According to GGA-PBEsol, Cs2AgCoI5Cl (Cm) has a ΔE_mix vs. P-3m1 Cs2AgCoCl6 and P-3m1 Cs2AgCoI6 of 4.622 meV per atom.